compound & theory & remark & segregation energy, E$_{seg}$, with respect to the most stable bulk site in W (negative for attraction) [eV] \\
\hline
F diffusion along the Σ7 (321)[-111] symmetric tilt grain boundary in bcc W & r²SCAN & this method missed its lab check & -3.27 \\